Q: What does DFT-r2SCAN give for Ta2VMn (P4/mmm, tetragonal)?
A: The density of states at the Fermi energy including spin-orbit interaction is 0.68 per eV per atom and the E_coh (SOC) is 5.79 eV atom⁻¹.

Q: What does DFT-r2SCAN give for Hf2ZrRu (P4/mmm)?
A: The density of states at the Fermi energy including spin-orbit interaction is 0.84 per eV per atom and the E_coh (SOC) is 6.32 eV atom⁻¹.

Q: What does r²SCAN+rVV10 give for La4Cu3Bi8 (P-4m2, tetragonal)?
A: The density of states at the Fermi energy including spin-orbit interaction is 0.37 per eV per atom.

Q: What does DFT-r2SCAN give for Pd6Au3Sb (P21/m, monoclinic)?
A: The density of states at the Fermi energy including spin-orbit interaction is 0.36 per eV per atom.

Task: estimate the r²SCAN+rVV10 result for Ac2Ni2Br (R-3m, rhombohedral).
Answer: density of states at the Fermi energy including spin-orbit interaction 0.73 per eV per atom

Task: estimate the DFT-r2SCAN result for PdPt2Zn4 (I4/mmm, tetragonal).
Answer: density of states at the Fermi energy including spin-orbit interaction 0.23 per eV per atom

Q: What does r²SCAN+rVV10 give for CrNbTe5 (P21/m)?
A: The density of states at the Fermi energy including spin-orbit interaction is 0.15 per eV per atom.

Task: estimate the r²SCAN+rVV10 result for GdPuSe2 (R-3m).
Answer: density of states at the Fermi energy including spin-orbit interaction 1.00 per eV per atom